compound, space group, case, theory, remark, result
orthorhombic Zn₂NiIr₂OsTa₂, C222, -, PBEsol, -, mean atomic volume 14.3 Å3/atom
LaCoGe, P4/nmm, "-2.25% biaxial strain in the (001) plane, other dimensions held", PBEsol+DMFT, -, max. long-lived d moment (PM state) 0.334 μ_B; maximum instantaneous local moment of a d shell 1.443 μ_B; QP mass enhancement 1.560
wolframite-type InVO4, P2/c, "+2.4% biaxial strain in the (001) plane, other dimensions held", HLE17, -, harmonic average of the effective mass of holes over crystal directions 1.588 m_e
orthorhombic InGe₂Te₃, Immm, -, PBEsol, -, bulk modulus K 51 GPa
double perovskite CoCa₂TeO₆, -, no spin, HSE06, -, calculated band-gap energy 0.00 eV
orthorhombic Bi₅As₄Te, Immm, at 1 GPa, r2SCAN, -, mean atomic volume 27.9 Å3/atom
rhombohedral ordered Mg₀.₅Zn₀.₅ZrPt₂, R3m, R3m order with 25% unlike pairs, PBEsol, -, formation energy from the elements -0.82 eV atom⁻¹
tetragonal CdRbCl₂Br, P4/mmm, on the lattice of CsCdCl2Br, GW (G₀W₀@HSE06), -, calculated minimum direct band gap 4.493 eV
InBiS2, C2/m, -, PET-OMat-S (machine-learned potential), -, mean atomic volume 27.7 Å3/atom
rhombohedral GeSc₂Se₂Te₂, R3̄m, -, PBEsol, -, mean density of states in a window of roughly ±0.2 eV centred on EF 0.823 states/eV per atom
RuCo4Ni3, Pmm2, -, r2SCAN, doubtful, bulk modulus K 217 GPa
trigonal Mn₂SrTe₃, P3̄m1, -, PET-OMat-S (machine-learned potential), not the ground state, elastic stiffness constant C44 23.12 GPa; ν_VRH 0.280; polycrystalline longitudinal sound velocity 3.518 km s⁻¹; transverse elastic wave velocity in the polycrystal 1.945 km s⁻¹; ΘD (elastic) 210.7 K
tetragonal MoV₅Si₂, P4̄m2, -, PET-OMat-S (machine-learned potential), -, lowest Γ-point phonon frequency excluding acoustic modes (imaginary reported as negative) 165.2 1/cm
Ca2IrAlO6, C2/m, -, OFR2, -, calculated band-gap energy 0.00 eV
orthorhombic Ru₃NbTa, Cmcm, -, PET-MAD-S 1.6 (machine-learned potential), -, mean atomic volume 15.7 Å3/atom
tetragonal ordered Mg₀.₅Cd₀.₅S, P4/mmm, -, HSE06, -, mean atomic volume 19.1 Å3/atom
TaNbN2, Imm2, -, AM05, doubtful: it includes the strain energy of another functional's geometry, formation energy from the elements -1.47 eV atom⁻¹
triclinic Ti₂HfSi₃, P1̄, -, SCAN, doubtful: it includes the strain energy of another functional's geometry, formation energy from the elements -0.77 eV atom⁻¹
rhombohedral Na₂CsP, R3̄m, -, PBEsol, doubtful: the gap is so narrow that the bands may be inverted, me* 0.09 m_e
Ta5WCo4, P4/mmm, -, GAM, -, formation energy from the elements 0.05 eV atom⁻¹
HfWZr2Si4, Pmm2, -, PBEsol, -, mean atomic volume 16.8 Å3/atom
triclinic InNi₃Ag, P1̄, -, PBEsol, -, spin polarization around the Fermi energy -12.52 %; largest single-site spin moment (m_max) 0.200 μ_B
rhombohedral Ta₅C₄N, R3̄m, -, PBEsol, -, mean atomic volume 10.9 Å3/atom
tetragonal AlIrO₄, I4₁md, at 10 GPa, r2SCAN, -, refractive index at 589 nm 2.265
CdZn2O3, P3m1, +2.25% biaxial strain in the (10-10) plane, HSE06, -, calculated minimum direct band gap 1.058 eV
Ta5W4Mo, P4/mmm, "+3% uniaxial strain along [110], other dimensions held", HSE06, -, calculated band-gap energy 0.00 eV
orthorhombic CuCo₆Ti₅, Immm, +1.5% uniaxial strain along [001], PBEsol, -, mean density of states in a window of roughly ±0.4 eV centred on EF 0.940 states/eV per atom; strain energy per atom 0.991 meV per atom; longitudinal stress in uniaxial tension (+) or compression (−) 1.617 GPa
trigonal PtZr₃S₈, P3̄m1, -, rev-vdW-DF2, -, calculated band-gap energy 0.48 eV
rhombohedral AgCS₃, R3̄c, -, MACE-MPA-0 (machine-learned potential), doubtful: it relaxed to a cell whose proportions differ from the given one's by over 8%, Hill-averaged shear modulus GH 7.92 GPa; polycrystalline Young's modulus (Hill) 22.43 GPa; elastic stiffness constant C11 63.37 GPa; elastic stiffness constant C12 46.02 GPa; elastic stiffness constant C13 34.64 GPa; elastic stiffness constant C33 50.23 GPa
trigonal ordered Mg₀.₂₅Cd₀.₅Hg₀.₂₅Se, P3m1, -, HSE06, -, formation energy from the elements -0.80 eV atom⁻¹
B2 IrAl, Pm-3m, +1.5% biaxial strain in the (111) plane, GW (G₀W₀@PBE), doubtful, mean density of states in a window of roughly ±0.2 eV centred on EF 0.247 states/eV per atom; avg. Fermi velocity vF 4.121 10⁵ m/s
hexagonal Sn₂Te, P6₃/mmc, -, AM05, -, bulk modulus K 47 GPa